vdW-DF2 gives InNi2MnN [P4/mmm] a magnetization M of 0.4 Bohr magnetons per atom. PBEsol predicts that Ni4PtPd2Fe [P2/m] (remark: doubtful: it relaxed to a cell whose proportions differ from the given one's by over 8%) has a magnetization M of 0.8 Bohr magnetons per atom. optB86b-vdW+U gives C4H12CuN2O4 [P21/c] (at 0.5 GPa) a magnetization M of 0.0 Bohr magnetons per atom. PBEsol predicts that Ruddlesden–Popper V2Sr3O7 (at 4.5 GPa) has a magnetization M of 0.0 Bohr magnetons per atom.